Computed values

| crystal | space group | method | result |
|---|---|---|---|
| Ce6PuCoTl2 | No. 225 | r²SCAN | PDOS(E_F) of cerium 5d orbitals per eV per atom of Ce 0.60; PDOS(E_F) of cerium 4f orbitals per eV per atom of Ce 0.81; PDOS(E_F) of plutonium 6d orbitals per eV per atom of Pu 0.21; PDOS(E_F) of plutonium 5f orbitals per eV per atom of Pu 0.61; PDOS(E_F) of cobalt 3d orbitals per eV per atom of Co 0.12; PDOS(E_F) of thallium 6s orbitals per eV per atom of Tl 0.014 |
| Cu4NiS4 | No. 121 | r²SCAN | PDOS(E_F) of copper 3d orbitals per eV per atom of Cu 0.37; PDOS(E_F) of nickel 3d orbitals per eV per atom of Ni 1.37; PDOS(E_F) of sulfur 3p orbitals per eV per atom of S 0.57 |
| Ca2PdSi3 | No. 191 | r²SCAN | PDOS(E_F) of calcium 3d orbitals per eV per atom of Ca 0.17; PDOS(E_F) of palladium 4d orbitals per eV per atom of Pd 0.11; PDOS(E_F) of silicon 3p orbitals per eV per atom of Si 0.25 |
| La3Cu4Sn4 | Immm | r²SCAN | PDOS(E_F) of lanthanum 5d orbitals per eV per atom of La 0.38; PDOS(E_F) of lanthanum 4f orbitals per eV per atom of La 0.047; PDOS(E_F) of copper 3d orbitals per eV per atom of Cu 0.083; PDOS(E_F) of tin 5s orbitals per eV per atom of Sn 0.010; PDOS(E_F) of tin 5p orbitals per eV per atom of Sn 0.23 |
| Rh2Ir | No. 139 | r²SCAN | PDOS(E_F) of rhodium 4d orbitals per eV per atom of Rh 0.98; PDOS(E_F) of iridium 5d orbitals per eV per atom of Ir 1.03 |
| U3Fe4Ge4 | No. 71 | r²SCAN | PDOS(E_F) of uranium 6d orbitals per eV per atom of U 0.36; PDOS(E_F) of uranium 5f orbitals per eV per atom of U 1.41; PDOS(E_F) of iron 3d orbitals per eV per atom of Fe 0.76; PDOS(E_F) of germanium 4s orbitals per eV per atom of Ge 0.019; PDOS(E_F) of germanium 4p orbitals per eV per atom of Ge 0.23 |
| CaScCu2Ga2 | No. 164 | r²SCAN | PDOS(E_F) of calcium 3d orbitals per eV per atom of Ca 0.30; PDOS(E_F) of scandium 3d orbitals per eV per atom of Sc 0.58; PDOS(E_F) of copper 3d orbitals per eV per atom of Cu 0.098; PDOS(E_F) of gallium 4s orbitals per eV per atom of Ga 0.012; PDOS(E_F) of gallium 4p orbitals per eV per atom of Ga 0.50 |
| V6Mn5Ni | No. 71 | r²SCAN | PDOS(E_F) of vanadium 3d orbitals per eV per atom of V 0.53; PDOS(E_F) of manganese 3d orbitals per eV per atom of Mn 0.44; PDOS(E_F) of nickel 3d orbitals per eV per atom of Ni 0.65 |
| Sr3SnBi3 | No. 62 | r2SCAN+rVV10 | PDOS(E_F) of strontium 4d orbitals per eV per atom of Sr 0.056; PDOS(E_F) of tin 5s orbitals per eV per atom of Sn 0.15; PDOS(E_F) of tin 5p orbitals per eV per atom of Sn 0.081; PDOS(E_F) of bismuth 6s orbitals per eV per atom of Bi 0.008; PDOS(E_F) of bismuth 6p orbitals per eV per atom of Bi 0.097 |
| Zr6AuC4 | No. 63 | r²SCAN | PDOS(E_F) of zirconium 4d orbitals per eV per atom of Zr 0.48; PDOS(E_F) of gold 5d orbitals per eV per atom of Au 0.13; PDOS(E_F) of carbon 2p orbitals per eV per atom of C 0.092 |
| Mn2Co | No. 63 | r²SCAN | PDOS(E_F) of manganese 3d orbitals per eV per atom of Mn 0.20; PDOS(E_F) of cobalt 3d orbitals per eV per atom of Co 0.14 |
| MgNi2H3 | No. 64 | r²SCAN | PDOS(E_F) of nickel 3d orbitals per eV per atom of Ni 0.41; PDOS(E_F) of hydrogen 1s orbitals per eV per atom of H 0.047 |
| RhPtBi4 | No. 14 | r2SCAN+rVV10 | PDOS(E_F) of rhodium 4d orbitals per eV per atom of Rh 0.45; PDOS(E_F) of platinum 5d orbitals per eV per atom of Pt 0.17; PDOS(E_F) of bismuth 6s orbitals per eV per atom of Bi 0.030; PDOS(E_F) of bismuth 6p orbitals per eV per atom of Bi 0.73 |
| Cs3NaPb2F9 | No. 164 | r²SCAN | PDOS(E_F) of lead 6s orbitals per eV per atom of Pb 0.71; PDOS(E_F) of lead 6p orbitals per eV per atom of Pb 0.023; PDOS(E_F) of fluorine 2p orbitals per eV per atom of F 0.22 |
| Sr2Pd6AuSb | C2/m | r²SCAN | PDOS(E_F) of strontium 4d orbitals per eV per atom of Sr 0.17; PDOS(E_F) of palladium 4d orbitals per eV per atom of Pd 0.24; PDOS(E_F) of gold 5d orbitals per eV per atom of Au 0.074; PDOS(E_F) of antimony 5s orbitals per eV per atom of Sb 0.061; PDOS(E_F) of antimony 5p orbitals per eV per atom of Sb 0.61 |
| NiPt8Ga2 | No. 12 | r²SCAN | PDOS(E_F) of nickel 3d orbitals per eV per atom of Ni 0.86; PDOS(E_F) of platinum 5d orbitals per eV per atom of Pt 0.77; PDOS(E_F) of gallium 4s orbitals per eV per atom of Ga 0.052; PDOS(E_F) of gallium 4p orbitals per eV per atom of Ga 0.17 |
| IrPtGa2 | P4/mmm | r²SCAN | PDOS(E_F) of iridium 5d orbitals per eV per atom of Ir 0.33; PDOS(E_F) of platinum 5d orbitals per eV per atom of Pt 0.14; PDOS(E_F) of gallium 4s orbitals per eV per atom of Ga 0.093; PDOS(E_F) of gallium 4p orbitals per eV per atom of Ga 0.12 |
| SrP15 | No. 2 | r2SCAN+rVV10 | PDOS(E_F) of strontium 4d orbitals per eV per atom of Sr 0.33; PDOS(E_F) of phosphorus 3p orbitals per eV per atom of P 0.22 |
| Sr4Au3Sn | No. 25 | r²SCAN | PDOS(E_F) of strontium 4d orbitals per eV per atom of Sr 0.60; PDOS(E_F) of gold 5d orbitals per eV per atom of Au 0.040; PDOS(E_F) of tin 5s orbitals per eV per atom of Sn 0.018; PDOS(E_F) of tin 5p orbitals per eV per atom of Sn 0.99 |
| Ca3Pt3Al | No. 63 | r²SCAN | PDOS(E_F) of calcium 3d orbitals per eV per atom of Ca 0.25; PDOS(E_F) of platinum 5d orbitals per eV per atom of Pt 0.19; PDOS(E_F) of aluminum 3p orbitals per eV per atom of Al 0.51 |
| Y2Rh2Ga | No. 71 | r²SCAN | PDOS(E_F) of yttrium 4d orbitals per eV per atom of Y 0.49; PDOS(E_F) of rhodium 4d orbitals per eV per atom of Rh 0.33; PDOS(E_F) of gallium 4s orbitals per eV per atom of Ga 0.037; PDOS(E_F) of gallium 4p orbitals per eV per atom of Ga 0.54 |
| Nb5Rh6Cu | Immm | r²SCAN | PDOS(E_F) of niobium 4d orbitals per eV per atom of Nb 0.80; PDOS(E_F) of rhodium 4d orbitals per eV per atom of Rh 0.44; PDOS(E_F) of copper 3d orbitals per eV per atom of Cu 0.22 |
| Sc2CuGa9 | No. 123 | r²SCAN | PDOS(E_F) of scandium 3d orbitals per eV per atom of Sc 0.46; PDOS(E_F) of copper 3d orbitals per eV per atom of Cu 0.11; PDOS(E_F) of gallium 4s orbitals per eV per atom of Ga 0.10; PDOS(E_F) of gallium 4p orbitals per eV per atom of Ga 0.19 |
| BaPd2Al | No. 166 | r²SCAN | PDOS(E_F) of barium 5d orbitals per eV per atom of Ba 0.50; PDOS(E_F) of palladium 4d orbitals per eV per atom of Pd 0.18; PDOS(E_F) of aluminum 3p orbitals per eV per atom of Al 0.55 |